We ran RPBE//r2SCAN+rVV10 on the reaction La* + Cl* + C2H6(g) → La(C2H5)* + HCl(g) at a top La atom (originally bonded to 8 Cl) on LaCl3(10-10) (1.96 nm² cell) (remark: not checked against measurements) and found that its ΔE_rxn for the ligand-uptake step is 3.00 eV.
We ran r2SCAN+rVV10 on the reaction SnBr2* + F* + HBr(g) → SnBr3* + HF(g) at a top Sn atom (originally bonded to 6 F) on SnF4 surface with (001) orientation (surface area of 1.65 nm² per cell) (remark: not checked against measurements; a state may be metastable) and found that its ΔE_rxn for the ligand-uptake step is 0.35 eV.
When the reaction Cd* + TMEDA(g) → Cd(TMEDA)* (TMEDA = tetramethylethylenediamine) at a top Cd atom (originally bonded to 7 F) on CdF2 surface with (111) orientation (surface area of 1.50 nm² per cell) is calculated with r2SCAN+rVV10 (remark: not checked against measurements), the ΔE_rxn for the ligand-uptake step is -1.58 eV.
When the reaction Hf* + PMe3(g) → Hf(PMe3)* at a top Hf atom (originally bonded to 6 F; already out on the surface, 6.3 Å from its lattice site) on fluorine-terminated m-HfO2(-111) with a F surface density of 18.3 nm⁻² (for a reconstructed variant of the surface, lateral cell area 1.31 nm²) is calculated with rev-vdW-DF2//r2SCAN+rVV10 (remark: not checked against measurements; a state may be metastable; the surface has many rebuilt forms, and lower ones may exist; the surface is metastable, as it has a lower form), the ΔE_rxn for the ligand-uptake step is -1.47 eV.
When the reaction Al(acac)* + F* + Sn(acac)2(g) → Al(acac)2* + SnF(acac)(g) at a top Al atom (originally bonded to 3 F and 3 O) on α-Al2O3(0001) slab with a fluorinated surface holding 10.2 F per nm² (for a reconstructed variant of the surface, lateral cell area 1.37 nm²) is calculated with HSE06-D3(BJ)//r2SCAN+rVV10 (remark: not checked against measurements; crowded by its periodic images; the surface has many rebuilt forms, and lower ones may exist), the ΔE_rxn for the ligand-uptake step is -0.77 eV.
When the reaction Ga(NH3)* + NH3(g) → Ga(NH3)2* at a top Ga atom (originally bonded to 5 F) on amorphous GaF3 (a-GaF3) (surface area of 1.39 nm² per cell) is calculated with rev-vdW-DF2//r2SCAN+rVV10 (remark: not checked against measurements; one site of one small amorphous model), the ΔE_rxn for the ligand-uptake step is -1.68 eV.
We ran rev-vdW-DF2//r2SCAN+rVV10 on the reaction Cu(Me2amd)* + Cl* + H(Me2amd)(g) → Cu(Me2amd)2* + HCl(g) (Me2amd = N,N'-dimethylacetamidinate) at a top Cu atom (originally bonded to 4 Cl) on CuCl2 surface with (001) orientation (surface area of 1.67 nm² per cell) (remark: not checked against measurements; a ligand is more a radical than an anion; a lower magnetic state may exist; a state is an ion pair, not a neutral adsorbed molecule; a state may be metastable; an electron also moves, which the equation doesn't show; its electronic state is in doubt) and found that its ΔE_rxn for the ligand-uptake step is -0.19 eV.
We ran r2SCAN+rVV10 on the reaction In* + F* + Htfac(g) → In(tfac)* + HF(g) (tfac = trifluoroacetylacetonate) at a top In atom (originally bonded to 6 F) on InF3 surface with (01-12) orientation (surface area of 1.17 nm² per cell) (remark: not checked against measurements) and found that its ΔE_rxn for the ligand-uptake step is -0.40 eV.
We ran r2SCAN+rVV10 on the reaction Al(NMe2)2* + F* + HNMe2(g) → Al(NMe2)3* + HF(g) at a top Al atom (originally bonded to 6 F) on α-AlF3(01-12) at its sixfold site (1.92 nm² cell) (remark: not checked against measurements; a state may be metastable) and found that its ΔE_rxn for the ligand-uptake step is 1.30 eV.
We ran r2SCAN+rVV10 on the reaction Cr(HCOO)* + HCOOH(g) → Cr(HCOO)2* + H* (on O) at a top Cr atom (originally bonded to 5 O) on Cr2O3 (01-12) surface, no adsorbates (surface area of 1.32 nm² per cell) (remark: not checked against measurements; a state may be metastable) and found that its ΔE_rxn for the ligand-uptake step is -1.83 eV.
We ran rev-vdW-DF2//r2SCAN+rVV10 on the reaction Cu(NH3)* + NH3(g) → Cu(NH3)2* at a top Cu atom (originally bonded to 3 Cl) on CuCl(110) (1.60 nm² cell) (remark: not checked against measurements; a state is an ion pair, not a neutral adsorbed molecule; the whole slab distorted, so it may not be the real surface) and found that its ΔE_rxn for the ligand-uptake step is -0.93 eV.
When the reaction Mn(OCH3)* + Cl* + CH3OH(g) → Mn(OCH3)2* + HCl(g) at a top Mn atom (originally bonded to 5 Cl) on MnCl2 surface with (10-14) orientation (surface area of 1.58 nm² per cell) is calculated with r2SCAN+rVV10 (remark: not checked against measurements), the ΔE_rxn for the ligand-uptake step is 0.51 eV.
We ran RPBE//r2SCAN+rVV10 on the reaction Y(CF3COO)* + CF3COOH(g) → Y(CF3COO)2* + H* (on O) at a top Y atom (originally bonded to 5 O) on bare bixbyite Y2O3(111) (1.94 nm² cell) (remark: not checked against measurements; a state may be metastable) and found that its ΔE_rxn for the ligand-uptake step is -0.82 eV.
We ran HSE06-D3(BJ)//r2SCAN+rVV10 on the reaction Hf(OCH3)* + F* + CH3OH(g) → Hf(OCH3)2* + HF(g) at the added Hf atom (originally bonded to 6 F) on HfF4(100) + 1 HfF4 unit (surface area of 1.52 nm² per cell) (remark: not checked against measurements) and found that its ΔE_rxn for the ligand-uptake step is 0.04 eV.
We ran r2SCAN+rVV10 on the reaction Ca* + TMEDA(g) → Ca(TMEDA)* (TMEDA = tetramethylethylenediamine) at a top Ca atom (originally bonded to 7 F) on CaF2 surface with (111) orientation (surface area of 1.52 nm² per cell) (remark: not checked against measurements) and found that its ΔE_rxn for the ligand-uptake step is -1.00 eV.
We ran rev-vdW-DF2//r2SCAN+rVV10 on the reaction La(tfac)* + Htfac(g) → La(tfac)2* + H* (on O) (tfac = trifluoroacetylacetonate) at a top La atom (originally bonded to 6 O) on bare hexagonal La2O3(0001) (1.20 nm² cell) (remark: not checked against measurements; crowded by its periodic images) and found that its ΔE_rxn for the ligand-uptake step is -2.17 eV.